1. the reaction SiHN(CH3)2* → SiN(CH3)2* + H* on Si-terminated NbSi2(10-12): RPBE//rev-vdW-DF2 (remark: the top lies below the separated reactants or products) activation barrier from the adsorbed reactant -0.07 eV
2. the reaction CH3NCH2* → CH3NCH* + H* on Si-terminated HfSi(210) (axes b < c < a): r2SCAN+rVV10//rev-vdW-DF2 (remark: the same calculation in rev-vdW-DF2 missed its lab check) activation barrier from the adsorbed reactant 0.59 eV, energy of the transition state relative to the gas-phase reactant -1.20 eV
3. the reaction CO2* → CO* + O* on Ru(0001) precovered with 9.8 O per nm², 1.02 nm² cell: r2SCAN+rVV10//rev-vdW-DF2 (remark: the same calculation in rev-vdW-DF2 missed its lab check on clean surfaces' barriers) activation barrier from the adsorbed reactant 0.80 eV, reverse activation barrier from the separately adsorbed products 1.42 eV, energy of the transition state relative to the gas-phase reactant 0.52 eV
4. the reaction Al(N(CH3)2)2F* → Al(N(CH3)2)F* + N(CH3)2* on Al/Co-terminated CoAl(110): RPBE//rev-vdW-DF2 (remark: the barrier may be far too high, as the path may not begin at the reactant's lowest pose) activation barrier from the adsorbed reactant 0.81 eV, energy of the transition state relative to the gas-phase reactant -0.25 eV
5. reaction HMe-amd* → Me-amd* + H* on Si-terminated IrSi(011) (axes b < a < c), HMe-amd: N,N'-dimethylacetamidine, Me-amd: N,N'-dimethylacetamidinate: r2SCAN+rVV10//rev-vdW-DF2 (remark: the same calculation in rev-vdW-DF2 missed its lab check) activation barrier from the adsorbed reactant 0.75 eV, energy of the transition state relative to the gas-phase reactant -1.78 eV
6. CH2C(O)CHCHCHCH(ads) → CHCHCHCHC(CH)O(ads) + H(ads) on the Ir(211) surface: rev-vdW-DF2 (remark: this method missed its lab check) activation barrier from the adsorbed reactant 0.63 eV
7. reaction Mo(N(CH3)2)2* → Mo(CH3NCH2)(N(CH3)2)* + H* on Mo(111): optB88-vdW//rev-vdW-DF2 (remark: the same calculation in rev-vdW-DF2 missed its lab check) activation barrier from the adsorbed reactant 0.55 eV
8. cleavage of hydrogen from surface-bound CHCHCHCHC, with CCHCHCHC and H both staying adsorbed, on θ-CuAl2(001) terminated by aluminum: r2SCAN+rVV10//rev-vdW-DF2 (remark: the same calculation in rev-vdW-DF2 missed its lab check) activation barrier from the adsorbed reactant 0.98 eV
9. reaction Ni(dmap)2* → Ni(dmap)* + dmap* on Si-terminated NiSi2(111), dmap: 1-dimethylamino-2-propoxide: rev-vdW-DF2 (remark: this method missed its lab check) activation barrier from the adsorbed reactant 0.68 eV, energy of the transition state relative to the gas-phase reactant -0.82 eV
10. NCCN(ads) → CCN(ads) + N(ads) on the Rh(211) surface: optB88-vdW//rev-vdW-DF2 (remark: the same calculation in rev-vdW-DF2 missed its lab check) activation barrier from the adsorbed reactant 0.82 eV
11. the reaction HCOOH* → CHOH* + O* on Cu(111): rev-vdW-DF2 (remark: this method missed its lab check) activation barrier from the adsorbed reactant 1.87 eV, energy of the transition state relative to the gas-phase reactant 1.45 eV
12. the reaction Ta(NH3)Br3* → TaBr3* + NH3* on N-terminated ε-TaN(10-11): RPBE//rev-vdW-DF2 activation barrier from the adsorbed reactant 0.74 eV
13. CH3CH(C)NCHCNC(a) → CH3CH(C)NCHC(a) + CN(a) on the nickel (111) surface: RPBE//rev-vdW-DF2 activation barrier from the adsorbed reactant 0.57 eV
14. reaction TiCp2* → Ti(cyclo[CCHCHCHCH])(Cp)* + H* on Al-terminated Al3Ti(110): r2SCAN+rVV10//rev-vdW-DF2 (remark: the same calculation in rev-vdW-DF2 missed its lab check; a bond is so stretched that an adsorbate may be little more than its pieces; the barrier may be too low, as DFT didn't follow the whole path) activation barrier from the adsorbed reactant 0.79 eV
15. decomposition SiFI* → SiI* + F* over Si-terminated PtSi(011), indexed with b < a < c: optB88-vdW//rev-vdW-DF2 (remark: the same calculation in rev-vdW-DF2 missed its lab check) activation barrier from the adsorbed reactant 0.63 eV
16. reaction Al(C2H5)3F* → Al(C2H5)2F* + C2H5* on Al-terminated γ-TiAl(110): RPBE//rev-vdW-DF2 activation barrier from the adsorbed reactant 0.85 eV